First-principles data

compound  space group  method  result
(10-15) hexagonal Ba2YMgSb3 surface  P6_3/mmc, hexagonal  r2SCAN  work function 3.37 eV
rhombohedral BeAl3As3Te  R3m, rhombohedral  DD-r2SCANH with spin-orbit coupling  excess of the smallest direct bandgap over the fundamental bandgap at the DD-r2SCANH level 0.60 eV